PtFe3Ir3 in Cmcm, no. 63
functional: r²SCAN
volume: 13.6 Å³/atom

TaZr2S5Te in Cm, no. 8
functional: HSE06+D3(BJ)
volume: 21.5 Å³/atom